First-principles data

We ran HSE on LaCoIrAsP in C222 and found that its lowest Γ-point phonon frequency excluding acoustic modes (imaginary reported as negative) is 54.14 1/cm.
When Pt4AuCu5 in P4/mmm, tetragonal is calculated with EAM (force field), the lowest Γ-point phonon frequency excluding acoustic modes (imaginary reported as negative) is 37.09 1/cm.
When GeBi2Te4 in I-4m2, tetragonal is calculated with PET-OMAD-S (machine-learned potential), the lowest Γ-point phonon frequency excluding acoustic modes (imaginary reported as negative) is -86.26 1/cm.
We ran GGA-PBEsol on LuGa2 in P6/mmm and found that its lowest Γ-point phonon frequency excluding acoustic modes (imaginary reported as negative) is 54.52 1/cm.
We ran HSE on BaRu2BiP in I4mm, tetragonal and found that its lowest Γ-point phonon frequency excluding acoustic modes (imaginary reported as negative) is 75.98 1/cm.
When Mn2Pt2PdNi in P4mm, tetragonal is calculated with PET-OMat-S (machine-learned potential), the lowest Γ-point phonon frequency excluding acoustic modes (imaginary reported as negative) is 63.26 1/cm.
We ran PET-OMat-S (machine-learned potential) on AgCu4NiAl2 in Pm and found that its lowest Γ-point phonon frequency excluding acoustic modes (imaginary reported as negative) is 81.64 1/cm.
When C8H10FNO in P-1 is calculated with rVV10, the lowest Γ-point phonon frequency excluding acoustic modes (imaginary reported as negative) is 72.16 1/cm.
When GdSH in P-6m2 is calculated with r²SCAN, the lowest Γ-point phonon frequency excluding acoustic modes (imaginary reported as negative) is 226.7 1/cm.
When Ru7Co in Fm-3m, cubic is calculated with SevenNet-l3i5 (machine-learned potential), the lowest Γ-point phonon frequency excluding acoustic modes (imaginary reported as negative) is 62.45 1/cm.
When C6H10N22O4 in P-1, triclinic is calculated with PET-OMAD-S+D3(BJ) (machine-learned potential), the lowest Γ-point phonon frequency excluding acoustic modes (imaginary reported as negative) is 52.43 1/cm.
We ran GGA-PBEsol on SrMnWO6 in P312, trigonal and found that its lowest Γ-point phonon frequency excluding acoustic modes (imaginary reported as negative) is 73.93 1/cm.
We ran PET-OMat-S (machine-learned potential) on La3LuBiSb3 in Amm2, orthorhombic and found that its lowest Γ-point phonon frequency excluding acoustic modes (imaginary reported as negative) is 48.46 1/cm.
When YCuTe2 in P-3m1, trigonal is calculated with PET-OMat-S+D3(BJ) (machine-learned potential), the lowest Γ-point phonon frequency excluding acoustic modes (imaginary reported as negative) is 64.84 1/cm.
When BaHgGe in P63/mmc is calculated with SevenNet-0 (machine-learned potential), the lowest Γ-point phonon frequency excluding acoustic modes (imaginary reported as negative) is 33.63 1/cm.
We ran r²SCAN on CoAg2Cu2 in I4/mmm, tetragonal and found that its lowest Γ-point phonon frequency excluding acoustic modes (imaginary reported as negative) is 80.02 1/cm.
We ran EAM (force field) on TiPt2Al in P4/mmm, tetragonal ((001)-plane biaxial strain: -3%, cell clamped out of plane) (remark: doubtful: it relaxed to a cell whose proportions differ from the given one's by over 8%) and found that its lowest Γ-point phonon frequency excluding acoustic modes (imaginary reported as negative) is 73.93 1/cm.
When CaIrNi in Imma is calculated with PET-OMat-S (machine-learned potential), the lowest Γ-point phonon frequency excluding acoustic modes (imaginary reported as negative) is 81.58 1/cm.
We ran HISS on Pd3In2Sn3 in R-3m, rhombohedral and found that its lowest Γ-point phonon frequency excluding acoustic modes (imaginary reported as negative) is -76.15 1/cm.
We ran PET-OMat-S (machine-learned potential) on LaTlSe2 in R-3m and found that its lowest Γ-point phonon frequency excluding acoustic modes (imaginary reported as negative) is 38.34 1/cm.
When Ba2WAlO6 in Fm-3m is calculated with GGA-PBEsol, the lowest Γ-point phonon frequency excluding acoustic modes (imaginary reported as negative) is 140.7 1/cm.
When thiourea (CH4N2S) in Pnma, orthorhombic (pressurized to 3 GPa) is calculated with r2SCAN+D3(BJ), the lowest Γ-point phonon frequency excluding acoustic modes (imaginary reported as negative) is 25.65 1/cm.
When Mg2Sn5S5Se2 in R3m, rhombohedral is calculated with PET-OMAD-S (machine-learned potential), the lowest Γ-point phonon frequency excluding acoustic modes (imaginary reported as negative) is 34.15 1/cm.
We ran GGA-PBEsol on HgMnTe2 in P3m1 (remark: not the ground state) and found that its lowest Γ-point phonon frequency excluding acoustic modes (imaginary reported as negative) is 26.04 1/cm, its optical reflectivity at a wavelength of 589 nm is 36.77 %, its RI at 589 nm is 3.526, its optical extinction coefficient at a wavelength of 589 nm is 1.349, its RI at 193 nm is 1.488 and its optical extinction coefficient at a wavelength of 193 nm is 1.936.
We ran PET-MAD-S 1.6 (machine-learned potential) on Ag9Cu in Pmmm and found that its lowest Γ-point phonon frequency excluding acoustic modes (imaginary reported as negative) is 26.12 1/cm.
When AuBSe2 in I-42d is calculated with GGA-PBEsol, the lowest Γ-point phonon frequency excluding acoustic modes (imaginary reported as negative) is -26.14 1/cm, the E_onset (α = 10 μm⁻¹) is 1.789 eV, the optical reflectivity at a wavelength of 589 nm is 45.25 %, the RI at 589 nm is 4.517, the optical extinction coefficient at a wavelength of 589 nm is 1.600 and the RI at 193 nm is 2.302.
We ran GGA-PBEsol on Os4O5 in Cmcm, orthorhombic and found that its lowest Γ-point phonon frequency excluding acoustic modes (imaginary reported as negative) is 30.11 1/cm.
When C5H12Cl2N4OZn in P-1, triclinic is calculated with rVV10, the lowest Γ-point phonon frequency excluding acoustic modes (imaginary reported as negative) is 38.08 1/cm.
When FePtAuCu in I-4m2, tetragonal is calculated with EAM (force field), the lowest Γ-point phonon frequency excluding acoustic modes (imaginary reported as negative) is 91.17 1/cm.
We ran GGA-PBEsol on YIn3AlN5 in R3m, rhombohedral and found that its lowest Γ-point phonon frequency excluding acoustic modes (imaginary reported as negative) is 37.47 1/cm.
We ran SevenNet-l3i5 (machine-learned potential) on CaPbSn2O6 in P4/mmm, tetragonal and found that its lowest Γ-point phonon frequency excluding acoustic modes (imaginary reported as negative) is -135.4 1/cm.
When WTiSiC3 in P3m1, trigonal is calculated with PET-OMat-S (machine-learned potential), the lowest Γ-point phonon frequency excluding acoustic modes (imaginary reported as negative) is 76.31 1/cm.